{"compound": "A-type lanthana", "system": "La monovacancy, charge -2, spin 1/2, about Cs symmetry, nucleus: La with 7 O at 2.29 to 2.93 Å, 4.86 Å from the atom with the most spin", "method": "r²SCAN on HSE06 geometries", "remark": "this charge is never the stable one; the state is in doubt; the isotropic part lacks core polarization", "isotropic hyperfine constant a_iso of ¹³⁹La [MHz]": 39.4, "anisotropic ¹³⁹La hyperfine coupling constant b (A∥ = a + 2b) [MHz]": 18.1}